{"formula": "MgCu2-type Pt₂Ce", "xc": "HSE06", "spin moment per Ce atom [μ_B]": 1.00}